Calculated properties

Formula & Space group & System & Functional & Remark & Result & measured \\
\hline
triclinic MoTe4Br & P-1 & - & LDA & doubtful & hole conductivity effective mass (directional harmonic mean) 0.769 m0 & - \\
MgSiO3 & Ibam & - & GGA-PBEsol & - & hole conductivity effective mass (directional harmonic mean) 2.142 m0 & - \\
AlGaSb2 & Pmn21 & - & GGA-PBE & - & hole conductivity effective mass (directional harmonic mean) 0.075 m0; Hill shear modulus 29.16 GPa; isotropic Young's modulus in the Voigt–Reuss–Hill (VRH) scheme 72.63 GPa; highest phonon frequency at q = 0 for the cell used in the calculation 313.4 cm-1; polycrystalline Poisson's ratio ν (Hill average) 0.245; calculated Vickers hardness (empirical relation) 4.403 GPa & Al0.5Ga0.5Sb (alloy, F-43m): Knoop hardness 335 kgf/mm², or 3.29 GPa (polycrystal) \\
monoclinic WMoTe4 & Cm & - & LDA & - & hole conductivity effective mass (directional harmonic mean) 1.520 m0 & - \\
rhombohedral BiGaO3 & R32 & - & GGA-PBE & - & hole conductivity effective mass (directional harmonic mean) 1.222 m0; highest phonon frequency at q = 0 for the cell used in the calculation 543.6 cm-1; Hill shear modulus 47.19 GPa; isotropic Young's modulus in the Voigt–Reuss–Hill (VRH) scheme 127.4 GPa; stiffness matrix element C11 238.3 GPa; stiffness matrix element C12 119.9 GPa & - \\
orthorhombic MgZnLa4O8 & Cmmm & - & revTPSS & doubtful & hole conductivity effective mass (directional harmonic mean) 1.684 m0 & - \\
orthorhombic MgZnGeO4 & Imma & - & GGA-PBEsol & doubtful & hole conductivity effective mass (directional harmonic mean) 1.339 m0 & - \\
RbNaO2 & Pmmn & - & GGA-PBEsol & doubtful & hole conductivity effective mass (directional harmonic mean) 3.261 m0 & - \\
triclinic Ga10AlInP10As2 & P1 & - & GGA-PBEsol & - & hole conductivity effective mass (directional harmonic mean) 0.208 m0; Hill shear modulus 46.89 GPa; isotropic Young's modulus in the Voigt–Reuss–Hill (VRH) scheme 116.1 GPa; highest phonon frequency at q = 0 for the cell used in the calculation 458.6 cm-1; mixing energy relative to Ga5AlP5As and Ga5InP5As in the Cm structure -0.421 meV per atom & - \\
CdHgZnS3 & Imm2 & - & PBE+D3(BJ) & - & hole conductivity effective mass (directional harmonic mean) 0.238 m0 & - \\
2H-tin(IV) sulfide & - & two-dimensional crystal, 2 layers & PBE+D3 & - & hole conductivity effective mass (directional harmonic mean) 0.432 m0 & - \\
tetragonal Cs2BrI & P4/mmm & - & r²SCAN+D3(BJ) & doubtful & hole conductivity effective mass (directional harmonic mean) 1.262 m0 & - \\
1T-hafnium disulphide & P-3m1 & two-dimensional crystal, 1 layer & PBE+D3(BJ) & - & hole conductivity effective mass (directional harmonic mean) 0.253 m0 & - \\
rhombohedral In2AlGaO6 & R3 & - & r²SCAN & doubtful & hole conductivity effective mass (directional harmonic mean) 1.876 m0 & - \\
orthorhombic Au4BrCl3 & Imm2 & - & GGA-PBEsol & - & hole conductivity effective mass (directional harmonic mean) 0.363 m0; highest phonon frequency at q = 0 for the cell used in the calculation 336.1 cm-1; mixing energy relative to AuCl and AuBr in the I41/amd structure -0.105 meV per atom & - \\
rhombohedral Cu3TaSeS3 & R3m & - & GGA-PBEsol & - & hole conductivity effective mass (directional harmonic mean) 0.685 m0; Hill shear modulus 27.52 GPa; isotropic Young's modulus in the Voigt–Reuss–Hill (VRH) scheme 68.36 GPa; highest phonon frequency at q = 0 for the cell used in the calculation 411.6 cm-1; mixing energy relative to Cu3TaSe4 and Cu3TaS4 in the P-43m structure -3.183 meV per atom; polycrystalline Poisson's ratio ν (Hill average) 0.242 & - \\
orthorhombic Al3As2P & Cmc2_1 & - & RPBE & - & hole conductivity effective mass (directional harmonic mean) 0.346 m0 & - \\
Mg4SiGe3N8 & P1 & - & PBE+D3 & - & hole conductivity effective mass (directional harmonic mean) 1.688 m0 & - \\
CsRb3H4 & Pm-3m & - & GGA-PBEsol & - & hole conductivity effective mass (directional harmonic mean) 0.718 m0; Hill shear modulus 8.55 GPa; isotropic Young's modulus in the Voigt–Reuss–Hill (VRH) scheme 20.68 GPa; highest phonon frequency at q = 0 for the cell used in the calculation 596.7 cm-1; mixing energy relative to RbH and CsH in the Fm-3m structure 9.328 meV per atom; polycrystalline Poisson's ratio ν (Hill average) 0.209 & - \\
orthorhombic Zr2SiGeO8 & Pmmm & - & GGA-PBE & - & hole conductivity effective mass (directional harmonic mean) 2.485 m0 & - \\
monoclinic Y6Sc4InGaN12 & C2/m & - & mBJ & - & hole conductivity effective mass (directional harmonic mean) 0.531 m0 & - \\
monoclinic Cd4Zn4Se3Te5 & Pm & - & r²SCAN & - & hole conductivity effective mass (directional harmonic mean) 0.246 m0 & - \\
InGa3N4 & P3m1 & - & GGA-PBEsol & - & hole conductivity effective mass (directional harmonic mean) 0.383 m0 & - \\
monoclinic LaYAg2W4O16 & C2 & - & vdW-DF-cx & doubtful & hole conductivity effective mass (directional harmonic mean) 2.581 m0 & - \\
triclinic Ge4HfSn2SiO16 & P1 & - & GGA-PBEsol & doubtful & hole conductivity effective mass (directional harmonic mean) 4.866 m0 & - \\
tetragonal titania (TiO2) & P4_2/nmc & - & GGA-PBEsol & doubtful & hole conductivity effective mass (directional harmonic mean) 1.140 m0 & TiO2 (anatase, I41/amd): hole mass 0.8 m_e (298 K) \\
monoclinic InAl3GaSb5 & Pm & - & GGA-PBEsol & - & hole conductivity effective mass (directional harmonic mean) 0.116 m0; mixing energy relative to InGa4Sb5 and InAl4Sb5 in the R3m structure 1.878 meV per atom & - \\
trigonal In3Al3P3Sb2As & P31m & - & LAK & - & hole conductivity effective mass (directional harmonic mean) 0.219 m0 & - \\
CsRb2Sn3I9 & P-3m1 & - & PBE+D3 & - & hole conductivity effective mass (directional harmonic mean) 0.046 m0 & - \\
cubic MgZn3Se4 & P-43m & - & mBJ & - & hole conductivity effective mass (directional harmonic mean) 0.465 m0 & - \\
monoclinic H4MgCdO4 & C2/m & two-dimensional crystal, 2 layers & PBE+D3(BJ) & - & hole conductivity effective mass (directional harmonic mean) 1.111 m0 & - \\
half-Heusler TiNiSi & - & - & GGA-PBE & - & hole conductivity effective mass (directional harmonic mean) 1.150 m0 & - \\